* ScReSn4 (I4/mcm): r2SCAN energy of formation -0.20 eV/atom